First-principles data

| Compound | Symmetry | Functional | Remark | Result |
|---|---|---|---|---|
| OsU2C2 | I4/mmm, tetragonal | DFT (r2SCAN) | doubtful | lowest zone-center optical phonon frequency (negative if imaginary) 98.13 1/cm |
| Al3GaTi2 | R-3m, rhombohedral | DFT-PBEsol | - | lowest zone-center optical phonon frequency (negative if imaginary) 74.01 1/cm |
| CdHgMgS3 | P3m1, trigonal | DFT-PBEsol | - | lowest zone-center optical phonon frequency (negative if imaginary) 29.10 1/cm |
| SrSbO3 | C2/m | DFT-PBEsol | - | lowest zone-center optical phonon frequency (negative if imaginary) 67.44 1/cm; mean electronic dielectric constant ε∞ 6.364; n_avg (long-wavelength limit, mean over directions) 2.523 |
| SnZnCdO4 | Pmma, orthorhombic | DFT-PBEsol | - | lowest zone-center optical phonon frequency (negative if imaginary) 43.65 1/cm |
| Ni15CoMn4 | P4/mmm, tetragonal | MACE-MPA-0 (machine-learned potential) | - | lowest zone-center optical phonon frequency (negative if imaginary) 68.04 1/cm |
| Ir3NiGa2 | P-3m1 | PET-OMat-S (machine-learned potential) | - | lowest zone-center optical phonon frequency (negative if imaginary) 95.76 1/cm |
| AgK5O2Po | P4/mmm, tetragonal | WC | - | lowest zone-center optical phonon frequency (negative if imaginary) 58.90 1/cm |
| Ni2BaSi | P6_3/mmc, hexagonal | DFT-PBEsol | - | lowest zone-center optical phonon frequency (negative if imaginary) 35.88 1/cm |
| Ni3Co2Si10 | Immm, orthorhombic | GFN1-xTB (tight binding) | - | lowest zone-center optical phonon frequency (negative if imaginary) -80.33 1/cm |
| GaInSb2 | R-3m, rhombohedral | DFT (LDA) | - | lowest zone-center optical phonon frequency (negative if imaginary) 67.39 1/cm |
| Cu2HgSiSSe3 | Cm | PET-MAD-S 1.6 (machine-learned potential) | - | lowest zone-center optical phonon frequency (negative if imaginary) 35.79 1/cm |